formula	system	method	remark	ρ [g/cc]	effective polar phonon frequency [cm-1]
polar orthorhombic (Pca21) ZrO2 with Tm on 18.8% of the cation sites and compensating vacancies on 4.69% of the O sites	stress-free, one quasi-random Zr26Tm6O61 cell	r2SCAN+rVV10	the polar phase is strongly distorted	6.563	265